Calculated properties

Task: estimate the r²SCAN+rVV10 with HSE06 band edges result for the TiO2 (100) (P42/mnm)/Ga4GeO8 (001) interface, lattice match 2.
Answer: valence offset (film less substrate) 0.410 eV and conduction offset (film less substrate) -0.463 eV

Task: estimate the r²SCAN+rVV10 with HSE06 band edges result for the Mg2Si (110)/RbLaO2 (10-14) interface.
Answer: valence offset (film less substrate) 2.89 eV and conduction offset (film less substrate) -1.32 eV

Q: What does r²SCAN+rVV10 with HSE06 band edges give for R-3m BaTiF6(11-20) on F-43m AlAs(110)?
A: The valence offset (film less substrate) is -5.93 eV and the conduction offset (film less substrate) is -1.27 eV.